Relaxed structures from a DFT study of SiH2Cl2 adsorbed on Si-terminated tetragonal WSi2(112) precovered with 4.8 CH3 per nm²

They can include metastable forms and reference structures, such as a clean host or a free molecule. Learned potentials proposed many of the starting structures, and made any amorphous part.

A slab (C6Cl2H20Si61W24), relaxed in rev-vdW-DF2 with the first 48 atoms held:
113
Lattice="12.8777 0 0 -3.2607 9.6582 0 0 0 27.5" pbc="T T F"
Si 3.079 3.092 6
Si 9.518 3.092 6
Si -0.154 6.311 6
Si 6.285 6.311 6
Si 3.051 9.531 6
Si 9.49 9.531 6
Si 5.51 2.3 6.67
Si 11.949 2.3 6.67
Si 2.276 5.519 6.67
Si 8.715 5.519 6.67
Si -0.957 8.739 6.67
Si 5.482 8.739 6.67
W 1.479 1.485 7.322
W 7.918 1.485 7.322
W 4.685 4.705 7.322
W 11.124 4.705 7.322
W 1.451 7.924 7.322
W 7.89 7.924 7.322
Si 3.887 0.671 7.973
Si 10.326 0.671 7.973
Si 0.654 3.89 7.973
Si 7.093 3.89 7.973
Si 3.86 7.109 7.973
Si 10.299 7.109 7.973
Si 3.085 3.098 8.643
Si 9.524 3.098 8.643
Si -0.148 6.317 8.643
Si 6.29 6.317 8.643
Si 3.057 9.537 8.643
Si 9.496 9.537 8.643
W 5.493 2.283 9.294
W 11.932 2.283 9.294
W 2.26 5.503 9.294
W 8.699 5.503 9.294
W -0.973 8.722 9.294
W 5.465 8.722 9.294
Si 1.462 1.468 9.946
Si 7.901 1.468 9.946
Si 4.668 4.688 9.946
Si 11.107 4.688 9.946
Si 1.435 7.907 9.946
Si 7.874 7.907 9.946
Si 3.893 0.676 10.616
Si 10.332 0.676 10.616
Si 0.66 3.896 10.616
Si 7.099 3.896 10.616
Si 3.866 7.115 10.616
Si 10.304 7.115 10.616
W 3.086 3.1 11.258
W 9.524 3.1 11.258
W -0.148 6.319 11.258
W 6.292 6.32 11.259
W 3.058 9.539 11.258
W 9.497 9.538 11.263
Si 5.509 2.302 11.887
Si 11.949 2.299 11.887
Si 2.276 5.521 11.887
Si 8.714 5.522 11.889
Si -0.959 8.741 11.887
Si 5.483 8.739 11.889
Si 1.454 1.462 12.8
Si 7.892 1.462 12.789
Si 4.659 4.682 12.793
Si 11.097 4.681 12.788
Si 1.425 7.9 12.791
Si 7.866 7.902 12.802
W 3.908 0.691 13.137
W 10.344 0.692 13.142
W 0.673 3.912 13.137
W 7.112 3.909 13.138
W 3.877 7.129 13.138
W 10.318 7.128 13.142
Si 3.045 3.059 13.87
Si 9.479 3.061 13.868
Si -0.187 6.275 13.869
Si 6.249 6.279 13.871
Si 3.016 9.499 13.869
Si 9.457 9.5 13.881
Si 5.556 2.345 14.509
Si 11.962 2.383 14.503
Si 2.321 5.567 14.51
Si 8.764 5.558 14.512
Si -0.885 8.762 14.503
Si 5.504 8.804 14.511
C 5.548 2.334 16.412
C 11.94 2.438 16.406
C 8.731 5.527 16.412
C 2.307 5.558 16.413
C -0.836 8.746 16.406
C 5.475 8.773 16.412
H -1.139 3.472 16.732
H 0.197 8.549 16.737
H 2.136 0.081 16.786
H 8.564 0.132 16.799
H 4.822 1.614 16.816
H 11.173 1.774 16.83
H 6.555 2.077 16.779
H 0.056 2.155 16.79
H 5.301 3.343 16.782
H 8.061 4.744 16.796
H 1.583 4.833 16.815
H 3.314 5.307 16.783
H 9.748 5.357 16.801
H 8.389 6.505 16.787
H 2.053 6.565 16.781
H -1.5 7.978 16.83
H 4.693 8.102 16.797
H 6.453 8.433 16.786
H 8.899 8.96 17.297
Si 9.174 9.236 18.729
H 0.59 0.619 18.935
Cl 10.688 0.203 19.617
Cl 9.813 7.494 19.616

A slab (C6Cl2H20Si61W24), relaxed in rev-vdW-DF2 with the first 48 atoms held:
113
Lattice="12.8777 0 0 -3.2607 9.6582 0 0 0 27.5" pbc="T T F"
Si 3.079 3.092 6
Si 9.518 3.092 6
Si -0.154 6.311 6
Si 6.285 6.311 6
Si 3.051 9.531 6
Si 9.49 9.531 6
Si 5.51 2.3 6.67
Si 11.949 2.3 6.67
Si 2.276 5.519 6.67
Si 8.715 5.519 6.67
Si -0.957 8.739 6.67
Si 5.482 8.739 6.67
W 1.479 1.485 7.322
W 7.918 1.485 7.322
W 4.685 4.705 7.322
W 11.124 4.705 7.322
W 1.451 7.924 7.322
W 7.89 7.924 7.322
Si 3.887 0.671 7.973
Si 10.326 0.671 7.973
Si 0.654 3.89 7.973
Si 7.093 3.89 7.973
Si 3.86 7.109 7.973
Si 10.299 7.109 7.973
Si 3.085 3.098 8.643
Si 9.524 3.098 8.643
Si -0.148 6.317 8.643
Si 6.29 6.317 8.643
Si 3.057 9.537 8.643
Si 9.496 9.537 8.643
W 5.493 2.283 9.294
W 11.932 2.283 9.294
W 2.26 5.503 9.294
W 8.699 5.503 9.294
W -0.973 8.722 9.294
W 5.465 8.722 9.294
Si 1.462 1.468 9.946
Si 7.901 1.468 9.946
Si 4.668 4.688 9.946
Si 11.107 4.688 9.946
Si 1.435 7.907 9.946
Si 7.874 7.907 9.946
Si 3.893 0.676 10.616
Si 10.332 0.676 10.616
Si 0.66 3.896 10.616
Si 7.099 3.896 10.616
Si 3.866 7.115 10.616
Si 10.304 7.115 10.616
W 3.085 3.1 11.257
W 9.525 3.1 11.259
W -0.148 6.32 11.259
W 6.291 6.32 11.258
W 3.057 9.539 11.263
W 9.497 9.539 11.258
Si 5.51 2.299 11.887
Si 11.947 2.301 11.888
Si 2.274 5.522 11.888
Si 8.715 5.521 11.887
Si -0.956 8.739 11.889
Si 5.48 8.741 11.889
Si 1.453 1.463 12.785
Si 7.892 1.463 12.8
Si 4.658 4.681 12.788
Si 11.097 4.682 12.794
Si 1.426 7.902 12.802
Si 7.864 7.901 12.794
W 3.904 0.693 13.143
W 10.345 0.691 13.138
W 0.673 3.909 13.138
W 7.112 3.912 13.136
W 3.879 7.128 13.14
W 10.316 7.13 13.138
Si 3.038 3.061 13.866
Si 9.482 3.061 13.871
Si -0.191 6.279 13.872
Si 6.25 6.278 13.87
Si 3.016 9.501 13.88
Si 9.453 9.501 13.87
Si 5.514 2.396 14.502
Si 11.986 2.354 14.51
Si 2.325 5.559 14.509
Si 8.751 5.575 14.51
Si -0.948 8.815 14.509
Si 5.534 8.778 14.509
C 11.975 2.344 16.413
C 5.484 2.462 16.404
C 2.313 5.527 16.409
C 8.736 5.567 16.413
C -0.975 8.768 16.414
C 5.557 8.753 16.41
H 5.35 3.508 16.722
H 2.195 0.133 16.812
H 8.543 0.089 16.798
H 11.241 1.631 16.816
H 4.665 1.855 16.818
H 0.101 2.077 16.781
H 6.448 2.109 16.805
H 11.738 3.355 16.782
H 1.617 4.773 16.803
H 8.019 4.838 16.816
H 3.329 5.312 16.78
H 9.746 5.326 16.784
H 2.02 6.517 16.791
H 8.474 6.573 16.779
H 4.867 8.001 16.821
H -1.803 8.153 16.796
H -0.024 8.34 16.77
H 6.58 8.529 16.756
H 2.39 9.022 17.346
Si 2.139 9.292 18.784
H 4.226 0.506 19.02
Cl 7.064 0.542 19.578
Cl 1.81 7.495 19.727

A slab (C6Cl2H20Si61W24), relaxed in rev-vdW-DF2 with the first 48 atoms held:
113
Lattice="12.8777 0 0 -3.2607 9.6582 0 0 0 27.5" pbc="T T F"
Si 3.079 3.092 6
Si 9.518 3.092 6
Si -0.154 6.311 6
Si 6.285 6.311 6
Si 3.051 9.531 6
Si 9.49 9.531 6
Si 5.51 2.3 6.67
Si 11.949 2.3 6.67
Si 2.276 5.519 6.67
Si 8.715 5.519 6.67
Si -0.957 8.739 6.67
Si 5.482 8.739 6.67
W 1.479 1.485 7.322
W 7.918 1.485 7.322
W 4.685 4.705 7.322
W 11.124 4.705 7.322
W 1.451 7.924 7.322
W 7.89 7.924 7.322
Si 3.887 0.671 7.973
Si 10.326 0.671 7.973
Si 0.654 3.89 7.973
Si 7.093 3.89 7.973
Si 3.86 7.109 7.973
Si 10.299 7.109 7.973
Si 3.085 3.098 8.643
Si 9.524 3.098 8.643
Si -0.148 6.317 8.643
Si 6.29 6.317 8.643
Si 3.057 9.537 8.643
Si 9.496 9.537 8.643
W 5.493 2.283 9.294
W 11.932 2.283 9.294
W 2.26 5.503 9.294
W 8.699 5.503 9.294
W -0.973 8.722 9.294
W 5.465 8.722 9.294
Si 1.462 1.468 9.946
Si 7.901 1.468 9.946
Si 4.668 4.688 9.946
Si 11.107 4.688 9.946
Si 1.435 7.907 9.946
Si 7.874 7.907 9.946
Si 3.893 0.676 10.616
Si 10.332 0.676 10.616
Si 0.66 3.896 10.616
Si 7.099 3.896 10.616
Si 3.866 7.115 10.616
Si 10.304 7.115 10.616
W 3.086 3.099 11.263
W 9.525 3.1 11.258
W -0.148 6.319 11.258
W 6.292 6.32 11.258
W 3.058 9.539 11.257
W 9.497 9.539 11.259
Si 5.507 2.303 11.887
Si 11.949 2.3 11.889
Si 2.277 5.519 11.889
Si 8.715 5.521 11.887
Si -0.959 8.742 11.888
Si 5.481 8.74 11.887
Si 1.454 1.464 12.803
Si 7.892 1.461 12.79
Si 4.66 4.681 12.8
Si 11.098 4.682 12.79
Si 1.426 7.9 12.788
Si 7.865 7.901 12.793
W 3.908 0.689 13.142
W 10.343 0.691 13.139
W 0.671 3.912 13.14
W 7.114 3.911 13.136
W 3.878 7.131 13.138
W 10.317 7.129 13.139
Si 3.047 3.06 13.882
Si 9.482 3.061 13.869
Si -0.191 6.28 13.869
Si 6.251 6.278 13.87
Si 3.02 9.492 13.868
Si 9.454 9.499 13.872
Si 5.597 2.311 14.501
Si 11.969 2.368 14.509
Si 2.3 5.588 14.508
Si 8.759 5.567 14.51
Si -0.905 8.774 14.509
Si 5.532 8.781 14.511
C 5.657 2.284 16.403
C 11.946 2.355 16.41
C 2.264 5.633 16.409
C 8.747 5.557 16.413
C -0.948 8.764 16.414
C 5.516 8.769 16.413
H 6.7 2.132 16.725
H 2.035 6.66 16.737
H 1.929 0.079 16.763
H 8.513 0.115 16.783
H 5.034 1.478 16.817
H 11.185 1.668 16.808
H 0.057 2.049 16.785
H 5.322 3.256 16.8
H -1.131 3.373 16.784
H 8.014 4.842 16.816
H 1.51 4.947 16.824
H 9.751 5.292 16.782
H 3.256 5.367 16.808
H 8.508 6.567 16.781
H -1.595 7.966 16.806
H 4.8 8.037 16.814
H 6.526 8.528 16.784
H 0.073 8.634 16.81
H 2.592 2.549 17.362
Si 2.86 2.339 18.807
H 3.661 1.124 19.082
Cl 3.878 3.973 19.533
Cl 1.054 2.161 19.773

A slab (C6Cl2H20Si61W24), relaxed in rev-vdW-DF2 with the first 48 atoms held:
113
Lattice="12.8777 0 0 -3.2607 9.6582 0 0 0 27.5" pbc="T T F"
Si 3.079 3.092 6
Si 9.518 3.092 6
Si -0.154 6.311 6
Si 6.285 6.311 6
Si 3.051 9.531 6
Si 9.49 9.531 6
Si 5.51 2.3 6.67
Si 11.949 2.3 6.67
Si 2.276 5.519 6.67
Si 8.715 5.519 6.67
Si -0.957 8.739 6.67
Si 5.482 8.739 6.67
W 1.479 1.485 7.322
W 7.918 1.485 7.322
W 4.685 4.705 7.322
W 11.124 4.705 7.322
W 1.451 7.924 7.322
W 7.89 7.924 7.322
Si 3.887 0.671 7.973
Si 10.326 0.671 7.973
Si 0.654 3.89 7.973
Si 7.093 3.89 7.973
Si 3.86 7.109 7.973
Si 10.299 7.109 7.973
Si 3.085 3.098 8.643
Si 9.524 3.098 8.643
Si -0.148 6.317 8.643
Si 6.29 6.317 8.643
Si 3.057 9.537 8.643
Si 9.496 9.537 8.643
W 5.493 2.283 9.294
W 11.932 2.283 9.294
W 2.26 5.503 9.294
W 8.699 5.503 9.294
W -0.973 8.722 9.294
W 5.465 8.722 9.294
Si 1.462 1.468 9.946
Si 7.901 1.468 9.946
Si 4.668 4.688 9.946
Si 11.107 4.688 9.946
Si 1.435 7.907 9.946
Si 7.874 7.907 9.946
Si 3.893 0.676 10.616
Si 10.332 0.676 10.616
Si 0.66 3.896 10.616
Si 7.099 3.896 10.616
Si 3.866 7.115 10.616
Si 10.304 7.115 10.616
W 3.085 3.1 11.263
W 9.525 3.1 11.259
W -0.148 6.319 11.257
W 6.292 6.32 11.258
W 3.058 9.539 11.257
W 9.497 9.539 11.259
Si 5.508 2.302 11.889
Si 11.95 2.3 11.889
Si 2.278 5.518 11.886
Si 8.714 5.521 11.888
Si -0.959 8.741 11.888
Si 5.482 8.741 11.887
Si 1.454 1.463 12.802
Si 7.892 1.462 12.794
Si 4.659 4.682 12.8
Si 11.098 4.681 12.786
Si 1.425 7.9 12.788
Si 7.865 7.901 12.794
W 3.907 0.689 13.141
W 10.344 0.691 13.139
W 0.671 3.912 13.143
W 7.113 3.91 13.138
W 3.879 7.131 13.136
W 10.317 7.128 13.138
Si 3.045 3.062 13.881
Si 9.483 3.061 13.871
Si -0.195 6.28 13.866
Si 6.25 6.279 13.87
Si 3.018 9.496 13.869
Si 9.454 9.498 13.871
Si 5.569 2.333 14.508
Si 11.967 2.369 14.509
Si 2.28 5.615 14.501
Si 8.757 5.569 14.51
Si -0.909 8.78 14.509
Si 5.523 8.789 14.51
C 5.603 2.302 16.409
C 11.953 2.325 16.414
C 8.747 5.558 16.413
C 2.249 5.685 16.402
C -0.922 8.75 16.409
C 5.511 8.778 16.413
H 6.629 2.081 16.746
H 2.1 6.731 16.718
H 2.045 0.083 16.789
H 8.51 0.124 16.782
H 4.919 1.546 16.822
H 11.146 1.687 16.804
H 0.042 1.929 16.765
H -1.044 3.347 16.81
H 5.329 3.294 16.803
H 8.016 4.842 16.816
H 1.439 5.068 16.818
H 3.218 5.348 16.804
H 9.752 5.294 16.78
H 8.507 6.568 16.783
H -1.619 7.996 16.804
H 4.794 8.047 16.815
H 0.093 8.537 16.783
H 6.52 8.534 16.782
H 2.496 2.615 17.347
Si 2.27 2.885 18.789
H 1.058 3.695 19.049
Cl 3.901 3.892 19.535
Cl 2.067 1.082 19.756
